DFT results

- Cu(acac)2(g) + NH2(g) → Cu(CH3C(O)CHC(CH2)O)(acac)(g) + NH3(g), acac: acetylacetonate: r²SCAN-D4//ωB97X-D3(BJ) (remark: the same calculation in ωB97M-V missed its lab check on activation energies) activation enthalpy at 298 K (from separated reactants, triplet path) 1.9 kJ/mol